We ran MACE-MPA-0 (machine-learned potential) on rhombohedral CsRhS2 (space group R3m) and found that its mean atomic volume is 23.6 Å³ per atom.

We ran LDA on rhombohedral ordered TiS0.5Se0.5Te (space group R3m) and found that its mean atomic volume is 22.1 Å³ per atom.

When tetragonal ordered Sc0.5In0.5BN2 (space group P4/mmm) is calculated with PET-MAD-S 1.6 (machine-learned potential), the mean atomic volume is 9.7 Å³ per atom.

When hexagonal Y3Pd2In3 (space group P-62m) is calculated with rMS-RPBEl, the mean atomic volume is 23.6 Å³ per atom.

We ran EAM (force field) on tetragonal CoPt2Ni5 (space group I4/mmm) (+1.5% axial strain in the [001] direction) and found that its mean atomic volume is 11.7 Å³ per atom.

When tetragonal Sr2Pt4AgSb3 (space group P-4m2) is calculated with r²SCAN, the mean atomic volume is 22.8 Å³ per atom.

When tetragonal SnInO4 (space group I-4m2) is calculated with optB88-vdW, the mean atomic volume is 15.4 Å³ per atom.

We ran GGA-PBEsol on LiMgBN2 (space group I-4m2) and found that its mean atomic volume is 12.6 Å³ per atom.

When orthorhombic Sc2ZrNiCu2Al3 (space group Amm2) (under biaxial strain of +1.5% in the (100) plane) is calculated with HSE, the mean atomic volume is 16.5 Å³ per atom.

We ran LDA on hexagonal ZrNi2Cu3 (space group P6/mmm) and found that its mean atomic volume is 12.4 Å³ per atom.

We ran PET-OMat-S (machine-learned potential) on rhombohedral HfTi3CrC5 (space group R3m) (under biaxial strain of -0.75% in the (0001) plane) and found that its mean atomic volume is 10.2 Å³ per atom.

When rhombohedral Na2ZnMnCl6 (space group R3) is calculated with PET-OMat-S (machine-learned potential), the mean atomic volume is 22.9 Å³ per atom.

We ran GGA-PBEsol on rhombohedral Pb3Hg2Se2Te3 (space group R3m) and found that its mean atomic volume is 28.8 Å³ per atom.

When orthorhombic AuCu5 (space group Pmmn) (-0.75% axial strain in the [001] direction) is calculated with GGA-PBEsol, the mean atomic volume is 12.3 Å³ per atom.

When trigonal Ba3Ca2Nb4O15 (space group P3m1) is calculated with SevenNet-0+D3(BJ) (machine-learned potential), the mean atomic volume is 14.1 Å³ per atom.

We ran GGA-PBEsol on hexagonal Ba5As3 (space group P63/mcm) (under biaxial strain of +3% in the (0001) plane) and found that its mean atomic volume is 37.4 Å³ per atom.